Formula, Space group, experiment, Theory, Remark, E_f [eV per atom]
Li5Zr2, R-3m, -, r²SCAN, -, 0.39
fergusonite lanthanum niobate, No. 15, -, rSCAN, doubtful: it includes the strain energy of another functional's geometry, -3.38
SrSn2P2, P-3m1, -, PET-OMat-S (machine-learned potential), -, -0.33
hexagonal Pt3Zr, No. 194, -, GGA-PBEsol, -, -1.05
tetragonal ZrSnSe4, No. 82, -, GGA-PBEsol, -, -0.58
Li7Mg, P-6m2, -, PET-OMAD-S (machine-learned potential), -, -0.01
NbRhCoAl, P4mm, -, GGA-PBEsol, -, -0.57
Ag2Sn, Fm-3m, -, GGA-PBEsol, -, 0.14
rhombohedral Sn2Mg3S2, No. 166, -, GGA-PBEsol, -, -0.38
antifluorite lithium sulfide, -, "formation enthalpy = -441.4 kJ/mol, or -1.525 eV/atom (298.15 K)", PET-OMat-S (machine-learned potential), -, -1.36
tetragonal CrCaSe4, No. 141, -, GGA-PBEsol, -, -0.61
cubic CaSr3O4, No. 221, -, rSCAN, doubtful: it includes the strain energy of another functional's geometry, -3.04